2×1-reconstructed Si(001) with rebonded SB steps and no spectator adsorbates, reaction H* + H* → H2(g) (recombinative desorption) at two neighbouring rebonded atoms at a step's foot (Si-H and Ge-H), 4.73 nm² simulation cell by r2SCAN+rVV10 (remark: the steps were kept buckled, though a level form with spins is lower in some methods) -> H-H distance at the transition state (a bond that the reaction forms) 0.84 Å, Si-H distance at the transition state (a bond that the reaction breaks) 2.08 Å, Ge-H distance at the transition state (a bond that the reaction breaks) 2.16 Å, lower bound on the transition state's imaginary frequency 77 cm-1
dried a-SiO₂ substrate with strained Si exposed at the surface and free OH at 1.4 groups/nm², reaction O-H* + GeH4 → O-GeH3* + H2, 1.45 nm² periodic slab model by r2SCAN+rVV10 (remark: one patch of a glass that a learned potential made; the slab has a lower form) -> H-H distance at the transition state (a bond that the reaction forms) 0.89 Å, Ge-O distance at the transition state (a bond that the reaction forms) 2.24 Å, O-H distance at the transition state (a bond that the reaction breaks) 1.38 Å, Ge-H distance at the transition state (a bond that the reaction breaks) 1.89 Å, lower bound on the transition state's imaginary frequency 1056 cm-1
otherwise Cl-saturated Si(001)(2×1) containing rebonded SB steps, reaction H* + H* → H2(g) (recombinative desorption) at two neighbouring rebonded atoms at a step's foot (Si-H and Si-H), 4.73 nm² simulation cell by r2SCAN+rVV10 -> H-H distance at the transition state (a bond that the reaction forms) 0.79 Å, Si-H distance at the transition state (a bond that the reaction breaks, shorter of two) 2.30 Å, Si-H distance at the transition state (a bond that the reaction breaks, longer of two) 2.31 Å, lower bound on the transition state's imaginary frequency 301 cm-1
4H-SiC(000-1) with all other surface sites terminated by H, reaction CH3* + H* → CH2* + H2(g) (elimination from an adsorbed fragment; the group's H leaves with the other site's H) at two neighbouring top atoms (C-CH3 and C-H), computational cell spanning 0.98 nm^2 by r2SCAN+rVV10 -> H-H distance at the transition state (a bond that the reaction forms) 0.78 Å, C-H distance at the transition state (a bond that the reaction breaks, shorter of two) 2.04 Å, C-H distance at the transition state (a bond that the reaction breaks, longer of two) 2.23 Å, lower bound on the transition state's imaginary frequency 377 cm-1
otherwise H-covered Ge(001)-2×1, reaction SiH3* + H* → SiH2* + H2(g) (elimination from an adsorbed fragment; the group's H leaves with the other site's H) at neighbouring atoms of two dimers in one row (Ge-SiH3 and Ge-H), 2.56 nm² cell by r2SCAN+rVV10 -> H-H distance at the transition state (a bond that the reaction forms) 0.77 Å, Si-H distance at the transition state (a bond that the reaction breaks) 2.08 Å, Ge-H distance at the transition state (a bond that the reaction breaks) 3.18 Å, lower bound on the transition state's imaginary frequency 75 cm-1